{"formula": "antipolar orthorhombic (Pbca) Hf0.5Zr0.5O2 with Ti on 12.5% of the cation sites", "case": "clamped to the polar phase's (111) plane at +2% biaxial strain, in its own lowest orientation, one quasi-random Hf14Zr14Ti4O64 cell", "xc": "r²SCAN+rVV10", "effective CN of Ti": 6.3, "mean bond length around Ti [Å]": 2.050, "effective CN of Hf": 6.8, "mean bond length around Hf [Å]": 2.145, "effective CN of Zr": 6.8, "mean bond length around Zr [Å]": 2.158}